DFT results

1T-HfS₂ [P-3m1, No. 164]; DFT (LDA); incompressibility: 45 GPa [measured: bulk modulus 31.9 GPa]
Sr2NbSnO6 [P4/mmm]; MACE-MPA-0 (machine-learned potential); Hill shear modulus: 70.47 GPa; Young's modulus E in the Hill approximation: 179.1 GPa; elastic stiffness coefficient c11: 260.8 GPa; elastic stiffness coefficient c12: 61.09 GPa; elastic stiffness coefficient c13: 66.94 GPa; elastic stiffness coefficient c33: 262.0 GPa
CoAuSn₈ [C222, No. 21], uniaxially strained by -2% along [100]; DFT-PBE; average volume per atom: 25 Å³/atom
CdZnIn₄O₈ [F-43m, No. 216]; SevenNet-l3i5 (machine-learned potential); incompressibility: 137 GPa